{"compound": "amorphous oxide with a metal composition of In:Ga:Zn = 1:1:4", "system": "Zn atom (bonded to 4 O; to 5 O without the defect; 2.64 Å from the defect) at an O vacancy (charge +2; the missing O was bonded to 1 In, 1 Ga and 2 Zn; nearest metals Ga at 2.0 Å, Zn at 2.1 Å, Zn at 2.6 Å, In at 2.7 Å and Zn at 3.2 Å)", "method": "r²SCAN", "remark": "not checked against measurements; a learned potential made the glass; includes a lasting rearrangement of the glass; without the cell's charged background, about 0.2 eV higher per unit of positive charge; with the core hole its sign may differ", "Zn 1s binding energy shift in the initial-state approximation, relative to the Zn mean in the pristine film [eV]": 0.10, "defect-induced initial-state shift in the Zn 1s binding energy of the same atom [eV]": 0.28}
{"compound": "a-InGaZnO4", "system": "Zn atom (bonded to 4 O; 3.59 Å from the defect) at interstitial H (charge -1; as H on metal; nearest metals Zn at 1.6 Å, Ga at 1.9 Å, Zn at 2.7 Å, Zn at 3.0 Å and Zn at 3.6 Å)", "method": "r²SCAN", "remark": "not checked against measurements; a learned potential made the glass; usually not the lowest form at this charge; without the cell's charged background, about 0.2 eV higher per unit of positive charge; with the core hole its sign may differ", "Zn 1s binding energy shift in the initial-state approximation, relative to the Zn mean in the pristine film [eV]": -0.23, "defect-induced initial-state shift in the Zn 1s binding energy of the same atom [eV]": 0.03}
{"compound": "amorphous In-Zn mixed oxide with a molar In-to-Zn ratio of 1:5", "system": "Zn atom (bonded to 4 O; 3.19 Å from the defect) at an O vacancy holding one H (charge +1; as H on metal; the missing O was bonded to 1 In and 3 Zn; nearest metals Zn at 1.9 Å, Zn at 2.0 Å, In at 2.4 Å, Zn at 2.8 Å and Zn at 3.1 Å)", "method": "r²SCAN", "remark": "not checked against measurements; a learned potential made the glass; without the cell's charged background, about 0.2 eV higher per unit of positive charge; with the core hole its sign may differ", "Zn 1s binding energy shift in the initial-state approximation, relative to the Zn mean in the pristine film [eV]": 0.29, "defect-induced initial-state shift in the Zn 1s binding energy of the same atom [eV]": 0.00}
{"compound": "amorphous oxide with a metal composition of In:Ga:Zn = 5:1:6", "system": "Zn atom (neighbours O at 1.92, 1.94, 1.97 and 2.03 Å; nearest metal Zn at 2.89 Å; 2.39 Å from the defect) at interstitial H (charge +1; as a hydroxyl; nearest metals Zn at 2.4 Å, Zn at 2.6 Å, In at 2.7 Å, In at 2.9 Å and Zn at 3.0 Å)", "method": "r²SCAN", "remark": "not checked against measurements; a learned potential made the glass; without the cell's charged background, about 0.2 eV higher per unit of positive charge; with the core hole its sign may differ", "Zn 1s binding energy shift in the initial-state approximation, relative to the Zn mean in the pristine film [eV]": 0.11, "defect-induced initial-state shift in the Zn 1s binding energy of the same atom [eV]": 0.47}
{"compound": "amorphous oxide with a metal composition of In:Ga:Zn = 1:1:2", "system": "Zn atom (bonded to 3 O and 1 H; to 4 O without the defect; 1.77 Å from the defect) at an O vacancy holding one H (charge +1; as H on metal; the missing O was bonded to 1 In, 1 Ga and 2 Zn; nearest metals Zn at 2.0 Å, Zn at 2.0 Å, In at 2.2 Å, Ga at 2.5 Å and Zn at 3.4 Å)", "method": "r²SCAN", "remark": "not checked against measurements; a learned potential made the glass; without the cell's charged background, about 0.2 eV higher per unit of positive charge; with the core hole its sign may differ", "Zn 1s binding energy shift in the initial-state approximation, relative to the Zn mean in the pristine film [eV]": 0.89, "defect-induced initial-state shift in the Zn 1s binding energy of the same atom [eV]": 0.71}
{"compound": "amorphous oxide with a metal composition of In:Ga:Zn = 1:3:2", "system": "Zn atom (bonded to 5 O; 3.10 Å from the defect) at an O vacancy (charge +2; the missing O was bonded to 1 In, 1 Ga and 1 Zn; nearest metals Zn at 2.4 Å, In at 2.5 Å, Ga at 2.8 Å, Zn at 3.1 Å and Zn at 3.3 Å)", "method": "r²SCAN", "remark": "not checked against measurements; a learned potential made the glass; without the cell's charged background, about 0.2 eV higher per unit of positive charge; with the core hole its sign may differ", "Zn 1s binding energy shift in the initial-state approximation, relative to the Zn mean in the pristine film [eV]": -0.08, "defect-induced initial-state shift in the Zn 1s binding energy of the same atom [eV]": -0.02}
{"compound": "amorphous oxide with a metal composition of In:Ga:Zn = 3:1:1", "system": "Zn atom (bonded to 4 O; 2.63 Å from the defect) at interstitial H (charge +1; as a hydroxyl; nearest metals Ga at 2.5 Å, Zn at 2.6 Å, In at 2.7 Å, In at 2.9 Å and In at 3.1 Å)", "method": "r²SCAN", "remark": "not checked against measurements; a learned potential made the glass; without the cell's charged background, about 0.2 eV higher per unit of positive charge; with the core hole its sign may differ", "Zn 1s binding energy shift in the initial-state approximation, relative to the Zn mean in the pristine film [eV]": 0.05, "defect-induced initial-state shift in the Zn 1s binding energy of the same atom [eV]": 0.02}
{"compound": "amorphous oxide with a metal composition of In:Ga:Zn = 2:1:2", "system": "Zn atom (bonded to 4 O; 2.76 Å from the defect) at an O vacancy holding two H (charge +2; as one H on metal and a hydroxyl; the missing O was bonded to 3 In and 1 Ga; nearest metals Ga at 1.8 Å, In at 2.3 Å, In at 2.5 Å, In at 2.5 Å and Ga at 3.6 Å)", "method": "r²SCAN", "remark": "not checked against measurements; a learned potential made the glass; without the cell's charged background, about 0.2 eV higher per unit of positive charge; with the core hole its sign may differ", "Zn 1s binding energy shift in the initial-state approximation, relative to the Zn mean in the pristine film [eV]": 0.47, "defect-induced initial-state shift in the Zn 1s binding energy of the same atom [eV]": 0.14}
{"compound": "amorphous In-Ga-Zn oxide (In:Ga:Zn = 2:1:1)", "system": "Zn atom (neighbours O at 1.89, 1.96, 2.03 and 2.20 Å; nearest metal Zn at 2.76 Å), defect-free, quenched sample 4", "method": "r²SCAN", "remark": "not checked against measurements; a learned potential made the glass", "Zn 1s binding energy shift in the initial-state approximation, relative to the Zn mean in the pristine film [eV]": 0.07}
{"compound": "amorphous In-Zn mixed oxide with a molar In-to-Zn ratio of 1:2", "system": "Zn atom (bonded to 4 O; 2.96 Å from the defect) at an O vacancy holding two H (charge +2; as one H on metal and a hydroxyl; the missing O was bonded to 2 In and 2 Zn; nearest metals Zn at 1.9 Å, In at 2.0 Å, In at 2.3 Å, Zn at 3.0 Å and Zn at 3.5 Å)", "method": "r²SCAN", "remark": "not checked against measurements; a learned potential made the glass; without the cell's charged background, about 0.2 eV higher per unit of positive charge; with the core hole its sign may differ", "Zn 1s binding energy shift in the initial-state approximation, relative to the Zn mean in the pristine film [eV]": 0.05, "defect-induced initial-state shift in the Zn 1s binding energy of the same atom [eV]": -0.12}
{"compound": "amorphous In-Ga-Zn oxide (In:Ga:Zn = 1:3:6)", "system": "Zn atom (bonded to 4 O; 3.47 Å from the defect) at an O vacancy (charge 0; the missing O was bonded to 1 In, 2 Ga and 1 Zn; nearest metals Ga at 1.6 Å, Ga at 1.7 Å, Zn at 1.8 Å, In at 2.8 Å and Ga at 3.2 Å)", "method": "r²SCAN", "remark": "not checked against measurements; a learned potential made the glass; with the core hole its sign may differ", "Zn 1s binding energy shift in the initial-state approximation, relative to the Zn mean in the pristine film [eV]": -0.23, "defect-induced initial-state shift in the Zn 1s binding energy of the same atom [eV]": -0.03}
{"compound": "amorphous In-Zn oxide (In:Zn = 1:3)", "system": "Zn atom (bonded to 4 O; 3.08 Å from the defect) at an O vacancy holding one H (charge +1; as H on metal; the missing O was bonded to 1 In and 3 Zn; nearest metals Zn at 1.7 Å, In at 2.1 Å, Zn at 2.2 Å, Zn at 2.5 Å and Zn at 3.1 Å)", "method": "r²SCAN", "remark": "not checked against measurements; a learned potential made the glass; without the cell's charged background, about 0.2 eV higher per unit of positive charge; with the core hole its sign may differ", "Zn 1s binding energy shift in the initial-state approximation, relative to the Zn mean in the pristine film [eV]": 0.20, "defect-induced initial-state shift in the Zn 1s binding energy of the same atom [eV]": 0.04}
{"compound": "amorphous In-Zn oxide (In:Zn = 2:1)", "system": "Zn atom (bonded to 4 O; 2.59 Å from the defect) at interstitial H (charge +1; as a hydroxyl; nearest metals In at 2.6 Å, Zn at 2.6 Å, In at 2.7 Å, In at 3.1 Å and In at 3.2 Å)", "method": "r²SCAN", "remark": "not checked against measurements; a learned potential made the glass; includes a lasting rearrangement of the glass; without the cell's charged background, about 0.2 eV higher per unit of positive charge; with the core hole its sign may differ", "Zn 1s binding energy shift in the initial-state approximation, relative to the Zn mean in the pristine film [eV]": 0.50, "defect-induced initial-state shift in the Zn 1s binding energy of the same atom [eV]": 0.22}
{"compound": "amorphous oxide with a metal composition of In:Ga:Zn = 2:3:1", "system": "Zn atom (bonded to 4 O; 3.53 Å from the defect) at an O vacancy holding one H (charge -1; as H on metal; the missing O was bonded to 1 In and 2 Ga; nearest metals Ga at 2.0 Å, In at 2.1 Å, Ga at 2.2 Å, Ga at 2.6 Å and Ga at 3.4 Å)", "method": "r²SCAN", "remark": "not checked against measurements; a learned potential made the glass; it may ionize in a larger cell; metals trap two of the electrons, and in HSE06 such forms are almost never as stable as charge +1; without the cell's charged background, about 0.2 eV higher per unit of positive charge; with the core hole its sign may differ", "Zn 1s binding energy shift in the initial-state approximation, relative to the Zn mean in the pristine film [eV]": -0.55, "defect-induced initial-state shift in the Zn 1s binding energy of the same atom [eV]": -0.25}
{"compound": "amorphous oxide with a metal composition of In:Ga:Zn = 1:2:1", "system": "Zn atom (bonded to 4 O and 1 H; to 4 O without the defect; 1.74 Å from the defect) at interstitial H (charge -1; as H on metal; nearest metals Ga at 1.7 Å, Zn at 1.7 Å, Ga at 2.5 Å, Zn at 2.7 Å and Ga at 3.0 Å)", "method": "r²SCAN", "remark": "not checked against measurements; a learned potential made the glass; usually not the lowest form at this charge; includes a lasting rearrangement of the glass; without the cell's charged background, about 0.2 eV higher per unit of positive charge; with the core hole its sign may differ", "Zn 1s binding energy shift in the initial-state approximation, relative to the Zn mean in the pristine film [eV]": 0.77, "defect-induced initial-state shift in the Zn 1s binding energy of the same atom [eV]": 0.43}
{"compound": "amorphous oxide with a metal composition of In:Ga:Zn = 3:1:2", "system": "Zn atom (bonded to 4 O; 3.53 Å from the defect) at an O vacancy (charge 0; the missing O was bonded to 1 In, 1 Ga and 2 Zn; nearest metals Ga at 1.7 Å, In at 1.9 Å, Zn at 2.4 Å, Zn at 2.9 Å and Zn at 2.9 Å)", "method": "r²SCAN", "remark": "not checked against measurements; a learned potential made the glass; includes a lasting rearrangement of the glass; with the core hole its sign may differ", "Zn 1s binding energy shift in the initial-state approximation, relative to the Zn mean in the pristine film [eV]": 0.14, "defect-induced initial-state shift in the Zn 1s binding energy of the same atom [eV]": 0.06}